{"compound": "ZrO2:(In,Ta) in the polar Pca2₁ phase, on 3.12% and 3.12% of cation sites respectively", "system": "zero stress, one Zr30InTaO64 SQS supercell, coherent switching, oxygen moving across the cation planes, Pbcm pathway", "method": "LDA", "remark": "not checked against measurements", "switching barrier [meV per formula unit]": 131.2, "energy of the reversed state relative to the start, with the dopants left in place [meV per formula unit]": -0.2, "spontaneous polarization (half the charge switched along c) [μC/cm²]": 66.4}
{"compound": "cobalt", "space_group": "P63/mmc, hexagonal", "system": "A-B-A-B sequence of close-packed steps on the (0001)-oriented surface, average of the two alternating single-layer steps on the unreconstructed stepped (01-16) surface with 6.4 Å wide terraces", "method": "PBEsol", "lowering of the step energy by relaxation (per period) [meV]": 39, "number of missing neighbours per period (within 2.92 Å, beyond the terraces')": 2, "step period [Å]": 2.45, "step height [Å]": 1.98}
{"compound": "polar orthorhombic (Pca21) Hf0.5Zr0.5O2 with Ce on 12.5% of the cation sites", "system": "no applied stress, one SQS realization with cell contents Hf14Zr14Ce4O64", "method": "r²SCAN", "remark": "not checked against measurements", "Hill bulk modulus [GPa]": 207, "Hill shear modulus [GPa]": 101}
{"compound": "surface decomposition of AlFI2* to AlFI* + I* on the Al termination of Al3Ti(110)", "method": "r²SCAN+rVV10//rev-vdW-DF2", "remark": "the same calculation in rev-vdW-DF2 missed its lab check", "activation barrier from the adsorbed reactant [eV]": 0.21, "energy of the transition state relative to the gas-phase reactant [eV]": -2.34}
{"compound": "Ru (0001), bare", "system": "reaction benzotriazole → C6H5N3* (with its ring open), in-plane cell area 1.01 nm², pressure of the gas 10 Pa", "method": "transition-state theory on r²SCAN+rVV10", "remark": "this method missed its lab check on sticking probabilities", "log10 of the net rate per site in s⁻¹, ignoring competing reactions (150 °C)": 4.4, "log10 of the net rate per site in s⁻¹, ignoring competing reactions (250 °C)": 4.3, "log10 of the net rate per site in s⁻¹, ignoring competing reactions (350 °C)": 4.3, "log10 of the net rate per site in s⁻¹, ignoring competing reactions (450 °C)": 4.3}
{"compound": "gas-phase reaction [Ti(NHMe)4]2 → 2 Ti(NHMe)4", "method": "PBE0-D3(BJ)", "remark": "not checked against measurements", "dissociation enthalpy at 298 K [kJ/mol]": 104.2, "reaction entropy at 298 K and 1 bar [J/(mol K)]": 273}
{"compound": "Al impurity at the Σ9 (114)[1-10] symmetric tilt grain boundary in body-centered cubic Mo", "system": "one solute per 0.84 nm² of boundary area", "method": "r²SCAN", "remark": "only its sign was checked against measurements", "Rice-Wang change in the work of separation per solute atom (negative if embrittling) (solute left where the cleavage finds it) [eV]": -0.69, "change in the work of separation per area (solute left where the cleavage finds it) [J/m²]": -0.13}
{"compound": "ligand-exchange pathway from ScCl3 + Al(CH3)3 to Sc(CH3)Cl2 + Al(CH3)2Cl in the gas phase", "method": "ωB97X-D3(BJ)", "Sc-Cl distance (reacting bond in the first reactant) [Å]": 2.27, "Sc-Cl Mayer bond order (reacting bond in the first reactant)": 1.09, "Hirshfeld charge on the Sc in the first reactant [e]": 0.70, "Al-C distance (reacting bond in the second reactant) [Å]": 1.96, "Al-C Mayer bond order (reacting bond in the second reactant)": 1.05, "Hirshfeld charge on the Al in the second reactant [e]": 0.59}
{"compound": "P21/c monoclinic phase of Hf0.5Zr0.5O2 with Ca dopants at 3.12% of cation sites and charge-neutralizing O vacancies at 1.56% of sites", "system": "coherent with the (111) plane of the polar phase at +3% biaxial strain, in its own most stable orientation, one SQS supercell (Zr16Hf15CaO63)", "method": "r²SCAN+rVV10", "effective coordination number of Ca": 5.9, "mean bond length of Ca [Å]": 2.288, "effective coordination number of Hf": 6.6, "mean bond length of Hf [Å]": 2.128, "effective coordination number of Zr": 6.6, "mean bond length of Zr [Å]": 2.141}
{"compound": "hydroxylated monoclinic ZrO2(-111), with 4.5 bridging OH per nm²", "system": "band of the O-H stretch of OH bonded to two Zr (the lower in wavenumber of 2 such; one mode per cell) at the reacting site after the step O-H* + MoO2Cl2 → O-MoO2Cl* + HCl, 1.3 nm² cell", "method": "PBEsol", "remark": "the product may have lower forms", "mean length of the stretching bonds [Å]": 0.975}
{"compound": "reaction HCN(a) → CN(a) + H(a) on RhSi(011) in the MnP structure with Si termination (axes b < a < c)", "method": "harmonic transition-state theory on rev-vdW-DF2", "remark": "this method missed its lab check on barriers", "log10 of the forward rate constant in s⁻¹ (200 °C)": 4.3, "log10 of the forward rate constant in s⁻¹ (300 °C)": 5.9, "log10 of the forward rate constant in s⁻¹ (400 °C)": 7.0, "log10 of the backward rate constant in s⁻¹ (300 °C, per site at unit coverages)": 4.3, "log10 of the reaction probability per collision from the gas (300 °C)": -2.1}
{"compound": "ruthenium aluminide", "space_group": "Pm-3m, cubic", "system": "isolated 0.78 nm thick (111) slab, 9 atomic layers, Al-terminated on both sides, ordered F adlayer of 6.5 atoms/nm² on the top surface", "method": "r²SCAN", "relaxed interlayer spacing (layers 1 and 2 from the top) [Å]": 0.714, "relaxed interlayer spacing (layers 2 and 3 from the top) [Å]": 0.938, "relaxed interlayer spacing (layers 3 and 4 from the top) [Å]": 0.825}
{"compound": "interstitial Au in amorphous Ta2N", "system": "largest interstitial voids as initial sites, relaxed, arithmetic mean over sites", "method": "r²SCAN", "remark": "this method missed its lab check; a learned potential made the glass; other atoms move most in some hops; the glass settled further at some sites; some hops don't start from their lowest state; single hops understate the barrier to diffusion", "barrier of the easiest single hop [eV]": 1.76, "solution energy at the easiest hop's saddle (against bulk Au) [eV]": 1.96}
{"compound": "electron-impact cracking of OsF2 gas to OsF⁺ + F + 2e⁻", "method": "B2GP-PLYP-D3(BJ)//ωB97X-D3(BJ)", "remark": "not checked against measurements", "thermochemical threshold energy at 0 K [eV]": 14.07}
{"compound": "an isolated pair of neutral Ti and Zr atoms", "system": "lowest electronic state found, head-on collision, by centre-of-mass energy", "method": "scalar-relativistic MP2", "remark": "not checked against measurements; less sure, as one determinant describes the pair poorly; far from CCSD(T), as second order isn't enough", "distance of closest approach (at 1 eV) [Å]": 1.597, "distance of closest approach (at 3 eV) [Å]": 1.546}
{"compound": "periclase (magnesia)", "system": "Er_Mg center, in the q = +1 charge state", "method": "PBEsol", "on-site force constant of Er (in any direction) [eV/Å²]": 22.8}